* HCHO adsorbed on the α-cristobalite SiO2 (101) surface (4.9 single silanols nm⁻²), coverage 0.61 per nm², intact: r2SCAN+rVV10 (remark: this method missed its lab check; at best metastable, as a reacted form is lower in r2SCAN+rVV10) adsorption energy, defined as E(adsorbate/surface) − E(surface) − E(free adsorbate) -0.58 eV
* gas-phase reaction AlH2I → AlH + HI: ωB97M-V (remark: not checked against measurements) ΔH‡_298K for a single step 259.5 kJ/mol, activation Gibbs energy ΔG‡ at 298 K and 1 bar for a single step 256 kJ/mol, activation Gibbs energy ΔG‡ at 500 K and 1 bar for a single step 254 kJ/mol, activation Gibbs energy ΔG‡ at 700 K and 1 bar for a single step 252 kJ/mol, ΔS‡ (298 K, 1 bar), one step 12 J/(mol K)
* rutile TiO2, (110) film strained 25% of the way to the lattice of RuO2, space group Cmmm, the ideal rutile cell's axes a ≤ b: r2SCAN+rVV10 (remark: not checked against measurements; its symmetry isn't settled) cell length a 4.559 Å, b-axis lattice constant 4.559 Å, unit cell parameter c 2.989 Å, V/f.u. 31.07 Å³, maximum deviation from 90° of the angles between lattice vectors 0.1 °
* otherwise H-terminated Si(110), reaction SnH4(g) → SnH3* + H* (dissociative adsorption) at two bonded surface atoms (bare Si and bare Si), 1.25 nm² cell: transition-state theory on HSE06-D3(BJ)//r2SCAN+rVV10 with a CCSD(T) cluster correction (remark: r2SCAN+rVV10 missed its lab check on barriers) log₁₀ of the first-order rate constant for reaction from the adsorbed state, in s⁻¹, at 1000 °C 11.6
* (Mg, Ti)-codoped w-Al0.67Sc0.33N with Mg on 4.17% and Ti on 4.17% of cation sites, stress-free, one quasi-random Al28Sc16Ti2Mg2N48 cell: GGA-PBEsol (remark: the same calculation in r2SCAN+rVV10 missed its lab check) electromechanical coupling factor kt² 28.8 %
* rhombohedral molybdenum(IV) sulfide, Hf-on-Mo substitution: r2SCAN+rVV10 Q_Bader(Hf), q = -1 1.94 e, Q_Bader(Hf), q = -2 1.92 e
* dipolar dissociation (DD) channel e⁻ + SnF(OH)2 → [OH]⁻ + [SnF(OH)]⁺ + e⁻ (gas phase): PBE0-D3(BJ)//ωB97X-D3(BJ) (remark: not checked against measurements) thermochemical onset at 0 K 10.18 eV
* amorphous InGaZnO4, Ga atom (bonded to 4 O; 3.92 Å from the defect) at an O vacancy (charge 0; the missing O was bonded to 3 In and 1 Ga; nearest metals Ga at 1.4 Å, In at 1.9 Å, In at 2.2 Å, In at 2.6 Å and Ga at 3.4 Å): r²SCAN (remark: such values missed their lab check; a learned potential made the glass) gallium-71 quadrupolar coupling C_Q 23.0 MHz, electric-field-gradient (EFG) asymmetry η 0.85
* product complex of the gas-phase reaction Si(CH3)3(N(CH3)2) + Si(O)(OSiH3)3 → Si(CH2)(CH3)2(N(CH3)2) + Si(OH)(OSiH3)3, doublet; second reactant: a molecular model of a non-bridging oxygen, which is an Si-O radical; surface modeled: silica: r2SCAN-D4//ωB97X-D3(BJ) (remark: not checked against measurements) H − H(separated reactants) at 298 K -140.1 kJ/mol
* clean W(110), reaction [S]* + TaCl5 → Cl* + [S]TaCl4* at a full inhibitor layer of butanethiol (bound by BuSH → C4H9* + S* + ½ H2; 2.7 per nm²), 1.48 nm² cell, gas at 10 Pa: transition-state theory on rev-vdW-DF2//r2SCAN+rVV10 (remark: not checked against measurements; an unconfirmed saddle; with estimated vibrations) common logarithm of the forward reaction rate coefficient (per second, from the adsorbed state) at 400 °C 4.3
* H-terminated 4H-SiC(000-1) with bilayer steps, reaction NH2(g) + H* → NH3(g) (abstraction by a radical) at a surface Si atom at a step's edge, 2.62 nm² cell: HSE06-D3(BJ)//r2SCAN+rVV10 (remark: r2SCAN+rVV10 missed its lab check on barriers; no saddle was found) overall reaction barrier, maximum energy rise from any state to a subsequent state, including product desorption 0.27 eV
* Cl substituting for O in a stack of amorphous HfO2 sandwiched between Ti3AlC(001) electrodes, 1.9 Å from the electrode's outer plane at interface 1, at a site bonded to 1 Al + 2 Hf, 7.2×10¹³ per cm²: HSE (remark: one site in one model; run without spin) electrons donated by the defect to the electrode (Bader) 0.21, charge state of the Cl atom by Bader charge partitioning -0.90 e
* a-InGaZnO (In:Ga:Zn = 1:3:2), O atom (bonded to 2 Ga and 1 Zn; 2.54 Å from the defect) at an O vacancy (charge 0; the missing O was bonded to 2 In, 1 Ga and 1 Zn; nearest metals In at 1.4 Å, Ga at 1.6 Å, In at 2.5 Å, Zn at 2.6 Å and Ga at 3.7 Å): LAK on r2SCAN geometries (remark: such values missed their lab check; a learned potential made the glass) ¹⁷O quadrupolar coupling constant C_Q 3.88 MHz
* gas-phase dissociative ionization e⁻ + MgH(NEtMe) → MgH + NEtMe⁺ (rearranged) + 2 e⁻: PBE0-D3(BJ)//ωB97X-D3(BJ) (remark: not checked against measurements) thermochemical onset at 0 K 8.04 eV
* cubic Cu (copper) (Fm-3m, No. 225), in biaxial tension in (110), equal strains in the plane, free along its normal: r²SCAN (remark: past the first instability in r2SCAN) ΔV/V_0 at 20% biaxial strain 34.3 %, ΔV/V_0 at 22% biaxial strain 38.5 %, ΔV/V_0 at 24% biaxial strain 42.9 %, ΔV/V_0 at 26% biaxial strain 47.4 %
* third transition state in the aqueous cleavage of the Si-Si bond of Si(OH)3-SiH3 (a cluster model of silicon) by water (helped by ethylenediamine), 3 further explicit waters, etchant at 1 mol/L, associative path; at this point: H transfer: ωB97M-V/SMD//B3LYP-D4 (remark: a structure keeps a stray imaginary mode) IAO-derived charge of the silicon center 1.90 e, IAO charge on the leaving Si -0.27 e